compound, space group, theory, magnetic moment [μ_B/atom]
AgVS2, P-6m2, DFT (r2SCAN), 0.00